Computed values

a-SiO2 with a surface OH coverage of 4.1 per nm², reaction O-[C3H9Si]* + Mo(NtBu)2(NMe2)2 → O-Mo(NtBu)2(NMe2)* + [C3H9Si]NMe2 (Mo(NtBu)2(NMe2)2 = bis(tert-butylimido)bis(dimethylamido)molybdenum) at a full inhibitor layer of (dimethylamino)trimethylsilane (bound by SiMe3(NMe2) + H* → SiC3H9* + C2H7N; 2.8 per nm²), less one molecule per cell,, lateral cell area 1.45 nm², under 10 Pa of gas by transition-state theory on optB88-vdW//r2SCAN+rVV10 (remark: not checked against measurements; an unconfirmed saddle; one patch of a glass that a learned potential made; the slab has a lower form; with estimated vibrations) → log10 of the rate constant of the reaction from the adsorbed state in s⁻¹ (250 °C) -10.7
a-Si3N4 with an areal density of 4.3 per nm² for NH2 and 4.3 per nm² for NH, reaction N-H* + Hf(NMe2)4 → N-Hf(NMe2)3* + HNMe2 (Hf(NMe2)4 = tetrakis(dimethylamido)hafnium) at a full inhibitor layer of butanoic acid (bound by nPrCOOH + NH2* → C4H7O2* + NH3; 4.3 per nm²), lateral cell area 1.16 nm², under 10 Pa of gas by transition-state theory on HSE06-D3(BJ)//r2SCAN+rVV10 (remark: not checked against measurements; from a constrained structure, not a true saddle; its edge-sharing tetrahedra may be unusually reactive; one patch of a glass that a learned potential made; the slab has a lower form; with estimated vibrations) → log10 of the rate constant of the reaction from the adsorbed state in s⁻¹ (250 °C) -41.0